| Crystal | Symmetry | Case | Theory | Remark | Result |
|---|---|---|---|---|---|
| amorphous In-Ga-Zn-O (In:Ga:Zn = 1:2:1) | - | O atom (bonded to 1 In and 2 Ga at 1.83 to 2.17 Å) (the lower in coupling of 2 such), quenched sample no. 5, free of defects | LAK on r2SCAN geometries | such values missed their lab check; a learned potential made the glass | ¹⁷O quadrupole coupling C_Q (eQV_zz/h) 4.96 MHz |
| h-BN | P63/mmc | B on N's site next to Mg on B's site, at the measured lattice, charge +2, spin 1/2, about Cs symmetry, nucleus: Mg with 3 N at 2.15 to 2.18 Å and 1 B at 2.28 Å, part of the defect, 2.28 Å from the atom with the most spin | PBEsol on HSE06 geometries | the isotropic part lacks core polarization | A_iso(²⁵Mg) -30.0 MHz; b(²⁵Mg) = (A∥ − a)/2 -0.56 MHz |
| 4H-silicon carbide | P6₃mc, No. 186 | point defect Re_Si, 4H polytype, hexagonal silicon site, q = +1, 2 unpaired spins, without phonon-carrier scattering, defect density 1e20 cm⁻³, orientation-averaged | PBEsol (partly with r2SCAN force constants) + T-matrix and Boltzmann transport | the same calculation in r2SCAN missed its lab check on dopants that give free carriers; leaves out scattering by the defect's spin or reorientation; from a small supercell, whose images affect the defect strongly | lattice thermal conductivity at 300 K with defect scattering from the mass difference only 132 W/mK |
| bare TiN(100) | - | surface Ti atom (bonded to 5 N, and to N of the adsorbate; level with the adsorbate-free surface's top heavy atom) beside the adsorbed product of the step SiH3(NSi2H6) → SiH3* + NSi2H6*, coverage 0.86 per nm² | PBEsol ΔSCF on r2SCAN+rVV10 geometries | its lab check passed, but had no case like this; the program warned about the relaxation's electronic state; its calibration, in a metal, may not carry over; the product may have lower forms | EB(Ti 2p3/2) (EF = 0, calibrated to one experimental line) 454.88 eV |
| zircon-type hafnium silicate | - | nearest-neighbor Ti_Hf–V_Hf pair, charge state 0 | r2SCAN | such values missed their lab check | ΔEB(O 1s) w.r.t. perfect bulk (initial-state approx., 1 atom, 4.0 Å from defect center) -1.30 eV; ΔEB(Si 2p) w.r.t. perfect bulk (initial-state approx., 1 atom, 4.0 Å from defect center) -0.06 eV |
| reactant complex of the gas-phase ligand exchange Ni(acac)2 + Si2H6 → NiH(acac) + CH3C(O)CHC(CH3)OSiH2SiH3 | - | triplet; acac: acetylacetonate | PBE0-D3(BJ)//ωB97X-D3(BJ) | not checked against measurements; a ground state's spin is unsure | enthalpy at 298 K with respect to the infinitely separated reactants -22.4 kJ mol⁻¹ |
| amorphous ternary oxide containing gallium and zinc in a mole ratio of 1 to 1 | - | O atom (bonded to 1 Ga and 3 Zn; 2.56 Å from the defect) at interstitial H (charge -1; as H on metal; nearest metals Zn at 1.7 Å, Zn at 1.8 Å, Zn at 2.3 Å, Zn at 2.4 Å and Zn at 2.7 Å) | r2SCAN | not checked against measurements; a learned potential made the glass; usually not the lowest form at this charge; includes a lasting rearrangement of the glass; without the cell's charged background, about 0.2 eV higher per unit of positive charge; with the core hole its sign may differ | O 1s binding energy shift without final-state effects, relative to the O average in the defect-free film 0.05 eV; initial-state chemical shift of the O 1s XPS binding energy from the same atom's defect-free value -0.10 eV |
| first transition state for cleavage of the Si–Ge bond in the SiGe cluster model Si(OH)F₂-GeH₃ by HF₂⁻ in aqueous solution | - | 3 further explicit waters, etchant at 1 mol/L, associative path; at this point: Si-F forms | B3LYP-D4/C-PCM | - | length of the Si–Ge bond to the leaving group 2.375 Å; modulus of the imaginary frequency ωi 139 cm^-1; length of the forming Si–F bond 2.262 Å; angle between the incoming and leaving groups at the reaction center 78 deg |
| intermediate state in Al-N bond cleavage by F⁻(aq) in AlN modeled as the cluster Al(OH)F(H₂O)-NHAl(OH)₂(H₂O) | - | 3 further explicit waters, etchant at 1 mol/L, a path on which the metal first binds the new group; at this point: with the bond whole and a new group other than water on the metal | B3LYP-D4/C-PCM | - | length of the Al–N bond to the leaving group 1.934 Å |
| reaction Ru(C6H6)(tmm)* → Ru(CH2C(CH)CH2)(C6H6)* + H* on Ru(0001) precovered with 3.1 tmm per nm² | - | 1.59 nm² cell, tmm: trimethylenemethane | r2SCAN+rVV10//rev-vdW-DF2 | the same calculation in rev-vdW-DF2 missed its lab check on clean surfaces' barriers; it binds differently on the clean surface | transition-state destabilization relative to the clean surface, both energies referenced to the gas (positive = less stable) 2.95 eV |
| Ga vacancy near the SiO₂ interface on both polar faces of GaN | - | 0.6-Å depth in GaN relative to interface 1, (0001) (Ga-polar) GaN face adjoining SiO₂, bonded to 3 N plus 1 O atoms | HSE06 | one site in one model; a nearby site is lower; a lower state of another sort isn't counted; includes a wider rearrangement of the stack; this method missed its lab check | thermodynamic charge transition level ε(-2/-3) referenced to the GaN valence band maximum 2.92 eV; CTL (-2/-3) depth below the GaN CBM 0.29 eV; -2/-3 trap level above the valence band edge of amorphous SiO₂ 3.95 eV; EC − Et (-2/-3, a-SiO₂) 3.52 eV |
| Al1 Os1 | Pm3̄m, No. 221 | vacancy-mediated migration of Co, Os sublattice, paired with V_Os, rich limits at the elemental references or the onset of spontaneous vacancy formation, other compounds not considered | optB86b-vdW on r2SCAN geometries | the same calculation in r2SCAN missed its lab check; an upper bound; diffusion in real samples may be far faster | Ea for diffusion, equilibrium cv, Os-rich 4.15 eV; Ea for diffusion, equilibrium cv, Al-rich 3.41 eV |
| amorphous ternary oxide containing gallium and zinc in a mole ratio of 2 to 1 | - | O atom (bonded to 1 Ga and 3 Zn; 3.51 Å from the defect) at an O vacancy (charge 0; the missing O was bonded to 2 Ga and 1 Zn; nearest metals Ga at 1.5 Å, Ga at 1.5 Å, Zn at 2.3 Å, Ga at 2.9 Å and Ga at 3.3 Å) | r2SCAN | not checked against measurements; a learned potential made the glass; with the core hole its sign may differ | O 1s binding energy shift without final-state effects, relative to the O average in the defect-free film -0.04 eV; initial-state chemical shift of the O 1s XPS binding energy from the same atom's defect-free value 0.14 eV |
| InGaZnO₄ (amorphous, low density, 5.53 g/cm³) | - | O atom (neighbours Ga at 1.90 Å (which has 4 O), Zn at 1.96 Å (5 O), In at 2.07 Å (4 O); 2.66 Å from the defect) at an O vacancy (charge 0; the missing O was bonded to 4 In; nearest metals In at 2.0 Å, In at 2.1 Å, In at 2.5 Å, In at 2.5 Å and Ga at 3.5 Å), 1 eV broadening, energies calibrated against the measured ZnO peak | LAK with a full core hole on r2SCAN geometries | not checked against measurements; a learned potential made the glass | O K-edge σ_abs at peak 1 of 3 1.17 Mb; σ_peak (O K-edge, 2nd of 3 peaks) 0.84 Mb; σ_peak (O K-edge XAS, peak 3 of 3) 0.38 Mb |
| short-circuited Mo(110)/Hf₀.₅Zr₀.₅O₂(001)/Mo(110) capacitor with a polar Pca2_1 film | - | 8 cation planes thick, ordered alloy, bcc Mo strained to fit the film, abrupt single-domain model, polarization relative to cubic fluorite, Ti replacing the metal in the top electrode's first plane, P pointing toward the top interface | LDA on r2SCAN+rVV10 geometries | the same calculation in HSE06 missed its lab check; a band edge is near the Fermi level in r2SCAN+rVV10, so carriers may spill into the film; electrons in the film probably pin an interface's barrier | electron Schottky barrier height with polarization pointing away from the interface 1.17 eV; n-type SBH (polarization into the interface) 0.24 eV; EF − EV at the interface that the polarisation points away from 2.79 eV; Schottky barrier for holes ΦBp (P toward the contact) 3.72 eV |
| wurtzite GaN | P63mc | Be on Ga's site next to a vacancy of N, charge 0, atom: Be with 3 N at 1.70 Å, part of the defect | HSE06 ΔSCF on r2SCAN geometries | such values missed their lab check, which had only other elements | Be 1s binding energy minus that of beryllium substituting for gallium in charge state -1 0.73 eV |